Computed values

[r2SCAN meta-GGA] tantalum nitride (TaN) [P-62m], S in an interstitial position, a further low-energy defect structure, host N dislodged to an off-lattice position by S taking its site, 5 Ta and 3 N around the S atom, which lies 0.20 Å from the closest ideal N site: Bader charge of S = -1.22 e, Bader volume of S = 14.8 Å³
[LAK with a full core hole on r²SCAN geometries] amorphous 3:1:2 indium-gallium-zinc oxide, O atom (neighbours In at 2.07 Å (which has 6 O), In at 2.13 Å (6 O), In at 2.15 Å (6 O)), defect-free, melt-quenched sample 5, broadened by 1 eV, energy scale aligned to the experimental peak of ZnO (remark: such values missed their lab check; a learned potential made the glass): onset of the O K-edge absorption (where the cross-section reaches 0.25 Mb) = 531.16 eV, centroid of the O K-edge absorption (over 528 to 548 eV) = 537.91 eV, peak energy of the O K-edge absorption (1st of 3 peaks) = 533.0 eV, peak energy of the O K-edge absorption (2nd of 3 peaks) = 538.0 eV, peak energy of the O K-edge absorption (3rd of 3 peaks) = 539.6 eV
[RPBE//rev-vdW-DF2] the reaction HfCp2Cl2* + SiH3* → HfCp2Cl* + SiH3Cl* on Si-terminated HfSi(210) (axes b < c < a) (remark: only an estimate, as no saddle converged): activation barrier from the separately adsorbed reactants = 1.55 eV
[HSE06 on r²SCAN geometries] amorphous oxide of In and Zn in the atomic ratio 2:1, O atom (bonded to 2 In and 2 Zn; to 1 In and 3 Zn without the defect; 3.07 Å from the defect) at interstitial H (charge -1; as a hydroxyl; nearest metals Zn at 2.5 Å, Zn at 2.7 Å, In at 2.7 Å, In at 3.0 Å and In at 3.0 Å) (remark: such values missed their lab check; a learned potential made the glass; the structure isn't a minimum in HSE06; it may ionize in a larger cell; metals trap two of the electrons, and in HSE06 such forms are almost never as stable as charge +1; includes a lasting rearrangement of the glass): quadrupole coupling C_Q of ¹⁷O = -2.17 MHz
[r²SCAN+rVV10] α-cristobalite SiO2(101) at a single-silanol coverage of 4.9 groups/nm², etch step (*O)SiF(CH3)2 + HCl(g) → *OH + SiClF(CH3)2(g) (HCl breaking the last Si-O back bond), cell area 1.63 nm²: Si-Cl distance at the transition state (a bond that the reaction forms) = 2.21 Å, O-H distance at the transition state (a bond that the reaction forms) = 0.98 Å, Cl-H distance at the transition state (a bond that the reaction breaks) = 2.16 Å, Si-O distance at the transition state (a bond that the reaction breaks) = 2.06 Å
[HSE06 hybrid DFT] rutile tin dioxide, Sn-site Co, charge +1, spin 1, about C2v symmetry, nucleus: Sn with 6 O at 2.05 to 2.11 Å, 3.7 Å from the atom with the most spin, mean of 4 alike (remark: the ground state is unsure; the isotropic part lacks core polarization): principal ¹¹⁹Sn hyperfine value (smallest in size) = -9.54 MHz, principal ¹¹⁹Sn hyperfine value (middle in size) = -9.67 MHz, principal ¹¹⁹Sn hyperfine value (largest in size) = -10.3 MHz
[rev-vdW-DF2//r²SCAN+rVV10] GaMe3 adsorbed on Ge(100)-(2×1), with one SH and one H on each dimer, and every SH on the same side of the row, coverage 0.78 per nm², intact (remark: not checked against measurements; at best metastable, as a reacted form is lower in r2SCAN+rVV10): adsorption energy (negative if bound) = -0.53 eV
[r2SCAN meta-GGA] 4H-silicon carbide, defect pair of a C-on-Si antisite defect and Si-site B, most favourable atomic arrangement for each defect charge (remark: not checked against measurements): transition level above valence band (+1/0) = 0.00 eV, pressure coefficient of the transition level's height above the valence band (+1/0) = -2 meV/GPa, pressure coefficient of the transition level's depth below the conduction band (+1/0) = 5 meV/GPa
[GGA-PBEsol] manganese cluster (n = 3) on a bare TaC(100) substrate, most favorable adsorption geometry found, cluster unreacted with the surface (remark: the same calculation in r2SCAN+rVV10 missed its lab check; its magnetic state differs between methods): binding energy per atom against isolated adatoms (positive if bound) = 0.66 eV, energy to detach one atom as an isolated adatom = 0.88 eV, binding energy per atom against free atoms (positive if bound) = 3.27 eV
[r2SCAN meta-GGA] amorphous oxide of Ga and Zn in the atomic ratio 1:5, Zn atom (neighbours O at 1.95, 1.99 and 2.01 Å; H at 1.74 Å; nearest metal Zn at 2.89 Å; 1.74 Å from the defect) at an O vacancy holding one H (charge 0; as H on metal; the missing O was bonded to 1 Ga and 2 Zn; nearest metals Ga at 1.6 Å, Zn at 1.9 Å, Zn at 1.9 Å, Zn at 2.9 Å and Ga at 3.2 Å) (remark: not checked against measurements; a learned potential made the glass; it may ionize in a larger cell; the isotropic part lacks core polarization; this form is never the stable one in HSE06): isotropic ⁶⁷Zn hyperfine coupling = -19.1 MHz, principal ⁶⁷Zn hyperfine value (smallest in size) = -14.0 MHz, principal ⁶⁷Zn hyperfine value (middle in size) = -20.2 MHz, principal ⁶⁷Zn hyperfine value (largest in size) = -23.2 MHz
[rev-vdW-DF2] the reaction Si2Cl6* → SiCl2SiCl3* + Cl* on Si-terminated TaSi2(10-12) precovered with 15.7 F per nm², 1.53 nm² cell (remark: this method missed its lab check on clean surfaces' barriers; the surface itself rearranges; the layer rearranges into a lower form than its reference; the layer has a lower arrangement that the search missed; the barrier may be far too high, as the path may not begin at the reactant's lowest pose; counts from the reactant's rearranged layer; the top may be too high, as its layer is in a higher form than the reactant's; the search may have missed a lower arrangement of the layer; may include a further rebuilding of the surface; no saddle was found on the path): energy of the proposed path's top above the adsorbed reactant = 2.38 eV
[HSE06 on r²SCAN+rVV10 geometries] polar orthorhombic (Pca21) Hf0.5Zr0.5O2 with Sr on 3.12% of the cation sites and compensating vacancies on 1.56% of the O sites, (111) film at 0% biaxial strain, one quasi-random Zr16Hf15SrO63 cell, uniform polarization reversal with oxygen crossing the cation planes, through Pbcm (remark: not checked against measurements): switching barrier = 173.8 meV per formula unit
[r2SCAN meta-GGA] amorphous oxide of In and Ga in the atomic ratio 2:1, In atom (bonded to 7 O; 2.75 Å from the defect) at interstitial H (charge -1; as a hydroxyl; nearest metals Ga at 2.3 Å, In at 2.4 Å, In at 2.5 Å, In at 2.7 Å and In at 2.8 Å) (remark: such values missed their lab check, which had only other elements; a learned potential made the glass; it may ionize in a larger cell; metals trap two of the electrons, and in HSE06 such forms are almost never as stable as charge +1): quadrupole coupling C_Q of ¹¹⁵In = -179 MHz, field-gradient asymmetry η = 0.64
[harmonic transition-state theory on r²SCAN+rVV10//rev-vdW-DF2] the reaction Rh(MeCp)(chd)* → Rh(cyclo[CH2CHCHCHCHCH])(MeCp)* + H* on Rh(211), chd: 1,3-cyclohexadiene (remark: the same calculation in rev-vdW-DF2 missed its lab check on barriers; an adsorbate's ring lies on the surface, and has nearly left its metal; DFT didn't follow the whole path; the slab's lower magnetic state isn't used): log10 of the forward rate constant in s⁻¹ (200 °C) = 11.9, log10 of the forward rate constant in s⁻¹ (300 °C) = 12.1, log10 of the forward rate constant in s⁻¹ (400 °C) = 12.2
[PBEsol ΔSCF on r²SCAN+rVV10 geometries] Ru(0001), with a quarter layer of O in hcp hollows (2×2), C atom (bonded to 3 C and Hf; one of 2 alike) of intact adsorbed Hf(MeCp)2Me(OMe), coverage 0.57 per nm² (remark: its lab check passed, but had no case like this; at best metastable, as a reacted form is lower): core-level C 1s binding energy (from the Fermi level, calibrated to one measured line) = 284.72 eV
[r²SCAN ΔSCF on r²SCAN+rVV10 geometries] AlN(0001) with 75% F coverage relative to the top-layer Al sites, C atom (bonded to O and 2 C; one of 2 alike) of intact adsorbed acetylacetone (enol), θ = 1.00 nm⁻² (remark: not checked against measurements; the slab has an unscreened polarization field; a bond of the surface opens): initial-state part of the C 1s shift (relative to C bonded to O and 2 C in gaseous Hacac, C-O 1.25 Å, C-C 1.43 to 1.50 Å) = 2.12 eV